First-principles data

1. wurtzite ZnO in P63mc, -1% [1-100] uniaxial strain: r²SCAN+D3(BJ)-ATM m_e* 0.19 mₑ [experiment: unstrained ZnO (hexagonal, P63mc): electron mass = 0.27 m_e (300 K)]
2. Cd3SSe2 in Imm2: DFT-PBEsol m_e* 0.07 mₑ
3. PbSnOBr2 in Immm: DFT-PBEsol m_e* 0.35 mₑ
4. PbGeS2 in Pmc21, -0.5% uniaxial strain along [100]: rev-vdW-DF2 m_e* 0.32 mₑ
5. CuSbCl4 in P2/m: PBEsol+D3 m_e* 0.67 mₑ
6. ordered In0.5Al0.5N in Pna21, -1% [010] uniaxial strain: DFT-PBE m_e* 0.18 mₑ
7. ordered In0.5Ga0.25Al0.25N in P3m1, +1.6% biaxial strain parallel to (0001): DFT-PBEsol m_e* 0.09 mₑ
8. Na2Pb6BiSbO12 in R-3: PBE+D3 m_e* 2.37 mₑ
9. CSi3O8 in P3: DFT-r2SCAN m_e* 0.57 mₑ
10. Sc3C2I in P-3m1: PW91 m_e* 0.44 mₑ
11. ordered PbHf0.5Ti0.5O3 in P4/mmm, constrained to the Pb2HfZrO6 lattice: DFT (LDA) (remark: doubtful) m_e* 0.76 mₑ
12. ZrSiO4 in Pmn21: SCAN (remark: doubtful: the result may have an error that comes from the set-up or the analysis) m_e* 1.12 mₑ
13. ordered W0.75Mo0.25S0.5Se1.5 in P3m1, uniaxial [11-20] strain of +2.4%, laterally clamped: GFN1-xTB (tight binding) m_e* 0.62 mₑ
14. Bi5SbSe4Te5 in Cm, -2.4% biaxial strain parallel to (001): PBE+D3(BJ) m_e* 0.25 mₑ
15. ordered HfGe0.5Si0.5O4 in I-4: DFT-r2SCAN m_e* 1.35 mₑ
16. InI, sheet, isotropic in-plane strain of -0.8%: DFT-PBEsol m_e* 0.21 mₑ